We ran transition-state theory on r2SCAN+rVV10 on the reaction [C2H5O]* + HfCp(NMe2)3 → NMe2* + [C2H5O]Hf(C5H5)(NMe2)2 (HfCp(NMe2)3 = (cyclopentadienyl)tris(dimethylamido)hafnium) at a full inhibitor layer of ethanol (bound by EtOH + OH* → C2H5O* + H2O; 5.9 per nm²), less one molecule per cell, on OH-terminated amorphous HfO₂ (6.7 OH nm⁻²) (1.19 nm² periodic slab, gas held at 10 Pa) (remark: not checked against measurements; a higher saddle may lie on the way; from a constrained structure, not a true saddle; one patch of a glass that a learned potential made; the constraint may raise the top; with estimated vibrations) and found that its base-10 logarithm of the Arrhenius A factor for reaction from the adsorbed precursor state in s⁻¹ at 250 °C is 8.1 and its log k (base 10, k in s⁻¹) for the surface reaction from the adsorbed state at 250 °C is -19.0. We ran transition-state theory on r2SCAN+rVV10 on the reaction AlEt3 → AlEt2* + Et* (AlEt3 = triethylaluminium) on bare Cu(111) surface (0.88 nm² periodic slab, gas held at 10 Pa) (remark: this method missed its lab check on sticking probabilities; crowded by its periodic images) and found that its base-10 logarithm of the Arrhenius A factor for reaction from the adsorbed precursor state in s⁻¹ at 250 °C is 12.5 and its log k (base 10, k in s⁻¹) for the surface reaction from the adsorbed state at 250 °C is 11.2. We ran transition-state theory on r2SCAN+rVV10 on the reaction O-[C3H9Si]* + Mo(NtBu)2(NMe2)2 → O-Mo(NtBu)2(NMe2)* + [C3H9Si]NMe2 (Mo(NtBu)2(NMe2)2 = bis(tert-butylimido)bis(dimethylamido)molybdenum) at a full inhibitor layer of (dimethylamino)trimethylsilane (bound by SiMe3(NMe2) + H* → SiC3H9* + C2H7N; 2.8 per nm²) on OH-terminated amorphous SiO₂ (4.1 OH nm⁻²) (1.45 nm² periodic slab, gas held at 10 Pa) (remark: not checked against measurements; from a constrained structure, not a true saddle; one patch of a glass that a learned potential made; the slab has a lower form; with estimated vibrations) and found that its base-10 logarithm of the Arrhenius A factor for reaction from the adsorbed precursor state in s⁻¹ at 250 °C is 7.8 and its log k (base 10, k in s⁻¹) for the surface reaction from the adsorbed state at 250 °C is -15.9. When the reaction Si-H* + PH2(tBu) → Si-PH(tBu)* + H2 (PH2(tBu) = (tert-butyl)phosphine) on H-terminated Si(100)-(2×1), one H per surface dimer atom (1.18 nm² periodic slab, gas held at 10 Pa) is calculated with transition-state theory on r2SCAN+rVV10 (remark: this method missed its lab check on sticking probabilities; with estimated vibrations), the base-10 logarithm of the Arrhenius A factor for reaction from the adsorbed precursor state in s⁻¹ at 250 °C is 12.1 and the log k (base 10, k in s⁻¹) for the surface reaction from the adsorbed state at 250 °C is -5.0. We ran transition-state theory on r2SCAN+rVV10 on the reaction Mo(cht)(CO)3 → Mo(cht)(CO)2* + CO (Mo(cht)(CO)3 = tricarbonyl(cycloheptatriene)molybdenum) at a full inhibitor layer of acetylacetone (enol) (bound by Hacac + NH2* → C5H7O2* + NH3; 3.4 per nm²) on amorphous Si3N4 with 4.3 NH2 and 4.3 NH per nm² (1.16 nm² cell, gas at 10 Pa) (remark: not checked against measurements; from a constrained structure, not a true saddle; its edge-sharing tetrahedra may be unusually reactive; one patch of a glass that a learned potential made; the slab has a lower form; with estimated vibrations) and found that its base-10 logarithm of the Arrhenius A factor for reaction from the adsorbed precursor state in s⁻¹ at 250 °C is 12.3 and its log k (base 10, k in s⁻¹) for the surface reaction from the adsorbed state at 250 °C is -48.0. We ran transition-state theory on r2SCAN+rVV10 on the reaction Ru(C6H6)(chd) → C12H13Ru* + H* (by C-H scission; Ru(C6H6)(chd) = (benzene)(1,3-cyclohexadiene)ruthenium) at a full inhibitor layer of acetic acid (bound by AcOH → C2H3O2* + ½ H2; 7.6 per nm²) on bare Ru(0001) (1.57 nm² cell, gas at 10 Pa) (remark: not checked against measurements; from a constrained structure, not a true saddle; the inhibitors move aside, over an unknown barrier; with estimated vibrations) and found that its base-10 logarithm of the Arrhenius A factor for reaction from the adsorbed precursor state in s⁻¹ at 250 °C is 12.9 and its log k (base 10, k in s⁻¹) for the surface reaction from the adsorbed state at 250 °C is -50.6. We ran transition-state theory on r2SCAN+rVV10 on the reaction Mo(C6H6)2 → C12H11Mo* + H* (by C-H scission, on the surface's metal atoms) at a full inhibitor layer of butanethiol (bound by BuSH → C4H9S* + ½ H2; 5.6 per nm²) on bare TiN(100) (1.78 nm² cell, gas at 10 Pa) (remark: not checked against measurements; from a constrained structure, not a true saddle; its electronic state is in doubt; the inhibitors move aside, over an unknown barrier; the reference layer relaxed to a lower form; with estimated vibrations) and found that its base-10 logarithm of the Arrhenius A factor for reaction from the adsorbed precursor state in s⁻¹ at 250 °C is 12.7 and its log k (base 10, k in s⁻¹) for the surface reaction from the adsorbed state at 250 °C is -53.3. When the reaction MoO2Cl2 → MoO2Cl* + Cl* at a full inhibitor layer of butanoic acid (bound by nPrCOOH → C4H7O* + O* + ½ H2; 3.9 per nm²) on bare Mo(110) (1.54 nm² cell, gas at 10 Pa) is calculated with transition-state theory on r2SCAN+rVV10 (remark: not checked against measurements; a lower path may exist; from a constrained structure, not a true saddle; the inhibitors move aside, over an unknown barrier; the top may be a constrained point on the way into the layer; with estimated vibrations), the base-10 logarithm of the Arrhenius A factor for reaction from the adsorbed precursor state in s⁻¹ at 400 °C is 13.9 and the log k (base 10, k in s⁻¹) for the surface reaction from the adsorbed state at 400 °C is 5.6. When the reaction O-H* + MoO2Cl2 → O-MoOCl2(OH)* on amorphous MoO₃, OH coverage 4.1 nm⁻² (native MoOx model) (1.46 nm² periodic slab, gas held at 10 Pa) is calculated with transition-state theory on r2SCAN+rVV10 (remark: this method missed its lab check on sticking probabilities; an approximate top, which may be no true saddle; one patch of a glass that a learned potential made; with estimated vibrations), the base-10 logarithm of the Arrhenius A factor for reaction from the adsorbed precursor state in s⁻¹ at 250 °C is 12.5 and the log k (base 10, k in s⁻¹) for the surface reaction from the adsorbed state at 250 °C is 7.8. We ran transition-state theory on r2SCAN+rVV10 on the reaction O-H* + SiH3Cl → O-SiH2Cl* + H2 on amorphous Al2O3 with 7.2 OH per nm² (1.11 nm² cell, gas at 10 Pa) (remark: this method missed its lab check on sticking probabilities; a higher saddle may lie on the way; includes a surface proton's move; one patch of a glass that a learned potential made; other bonds change too; the slab has a lower form; with estimated vibrations) and found that its base-10 logarithm of the Arrhenius A factor for reaction from the adsorbed precursor state in s⁻¹ at 250 °C is 12.5 and its log k (base 10, k in s⁻¹) for the surface reaction from the adsorbed state at 250 °C is 3.1. When the reaction [C2H5O]* + Ru(EtCp)2 → EtCp* + [C2H5O]Ru(EtCp) (Ru(EtCp)2 = bis(ethylcyclopentadienyl)ruthenium) at a full inhibitor layer of ethanol (bound by EtOH + OH* → C2H5O* + H2O; 5.6 per nm²), less one molecule per cell, on Cu2O(100) with 5.6 bridging OH per nm² (a model of copper's native oxide) (1.43 nm² cell, gas at 10 Pa) is calculated with transition-state theory on r2SCAN+rVV10 (remark: not checked against measurements; from a constrained structure, not a true saddle; with estimated vibrations), the base-10 logarithm of the Arrhenius A factor for reaction from the adsorbed precursor state in s⁻¹ at 250 °C is 14.0 and the log k (base 10, k in s⁻¹) for the surface reaction from the adsorbed state at 250 °C is -28.1. When the reaction Mo(NtBu)2(NMe2)2 → Mo(NtBu)(NMe2)2* + NtBu* (Mo(NtBu)2(NMe2)2 = bis(tert-butylimido)bis(dimethylamido)molybdenum) at a full inhibitor layer of trimethoxy(propyl)silane (bound by Si(nPr)(OMe)3 → SiC5H13O2* + CH2O* + ½ H2; 2.0 per nm²) on bare W(110) surface (1.48 nm² periodic slab, gas held at 10 Pa) is calculated with transition-state theory on r2SCAN+rVV10 (remark: not checked against measurements; from a constrained structure, not a true saddle; its electronic state is in doubt; with estimated vibrations), the base-10 logarithm of the Arrhenius A factor for reaction from the adsorbed precursor state in s⁻¹ at 250 °C is 9.2 and the log k (base 10, k in s⁻¹) for the surface reaction from the adsorbed state at 250 °C is -66.5. When the reaction [C2H3O2]* + Ru(EtCp)2 → EtCp* + [C2H3O2]Ru(EtCp)* (Ru(EtCp)2 = bis(ethylcyclopentadienyl)ruthenium) at a full inhibitor layer of acetic acid (bound by AcOH + OH* → C2H3O2* + H2O; 5.7 per nm²) on wurtzite CoO(0001) with 5.7 bridging OH per nm² (a model of cobalt's native oxide) (1.40 nm² cell, gas at 10 Pa) is calculated with transition-state theory on r2SCAN+rVV10 (remark: not checked against measurements; from a constrained structure, not a true saddle; with estimated vibrations), the base-10 logarithm of the Arrhenius A factor for reaction from the adsorbed precursor state in s⁻¹ at 250 °C is 13.2 and the log k (base 10, k in s⁻¹) for the surface reaction from the adsorbed state at 250 °C is -29.0. We ran transition-state theory on r2SCAN+rVV10 on the reaction HfCp2Me2 → Hf(C5H5)2Me* + Me* (HfCp2Me2 = bis(cyclopentadienyl)dimethylhafnium) on OH-terminated amorphous TiO₂ (4.1 OH nm⁻²) (1.46 nm² periodic slab, gas held at 10 Pa) (remark: this method missed its lab check on sticking probabilities; a lower path may exist; one patch of a glass that a learned potential made; with estimated vibrations) and found that its base-10 logarithm of the Arrhenius A factor for reaction from the adsorbed precursor state in s⁻¹ at 250 °C is 11.2 and its log k (base 10, k in s⁻¹) for the surface reaction from the adsorbed state at 250 °C is 5.7. When the reaction O-H* + MoO2Cl2 → O-MoO2Cl* + HCl at a full inhibitor layer of butanethiol (bound by BuSH + OH* → C4H9S* + H2O; 3.0 per nm²) on hydroxylated monoclinic ZrO₂(1̄11) with 4.5 bridging OH nm⁻² (1.33 nm² periodic slab, gas held at 10 Pa) is calculated with transition-state theory on r2SCAN+rVV10 (remark: not checked against measurements; from a constrained structure, not a true saddle; the products lie above the transition state; with estimated vibrations), the base-10 logarithm of the Arrhenius A factor for reaction from the adsorbed precursor state in s⁻¹ at 400 °C is 13.2. We ran transition-state theory on r2SCAN+rVV10 on the reaction Ru(acac)2(CO)2 → Ru(acac)(CO)2* + acac* (Ru(acac)2(CO)2 = bis(acetylacetonato)dicarbonylruthenium) on OH-terminated amorphous Ta₂O₅ (4.7 OH nm⁻²) (1.27 nm² periodic slab, gas held at 10 Pa) (remark: this method missed its lab check on sticking probabilities; crowded by its periodic images; from a constrained structure, not a true saddle; one patch of a glass that a learned potential made; the slab has a lower form; with estimated vibrations) and found that its base-10 logarithm of the Arrhenius A factor for reaction from the adsorbed precursor state in s⁻¹ at 250 °C is 13.5 and its log k (base 10, k in s⁻¹) for the surface reaction from the adsorbed state at 250 °C is -6.8.